Calculated properties

compound & case & method & remark & core-level C 1s binding-energy shift (relative to C bonded to 3 H and Si in gaseous SiMe3(OMe)) [eV] \\
\hline
α-cristobalite SiO2(101) with 4.9 single silanols per nm² & C atom (in a molecule with no bond to the surface; bonded to 3 H and Si; one of 3 alike) of intact adsorbed SiMe3(OMe), coverage 0.61 per nm² & HSE06 ΔSCF on r²SCAN+rVV10 geometries & not checked against measurements & -0.06 \\